Crystal, Case, Method, Remark, Depth of the projectile (at 1.2 fs) [Å], Depth of the projectile (at 7.1 fs) [Å], Depth of the projectile (at 13 fs) [Å], Depth of the projectile (at 19 fs) [Å], Depth of the projectile (at 26.8 fs) [Å], Depth of the projectile (at 32.8 fs) [Å]
"initially bare W(110), after adding 14.2 F per nm²", "one impact of a neutral 25 eV Ar atom, incident along the normal, aimed at a point 0.1 Å from the middle of the widest gap between the top atoms, on a line that passes 1.92 Å from F 1.6 Å above the top and 1.74 Å from F 1.2 Å above the top, slab at 0 K, depths below the host's highest atom, negative above it", r2SCAN molecular dynamics, "one trajectory, not a mean", -4.20, -3.55, -2.91, -2.28, -1.57, -1.22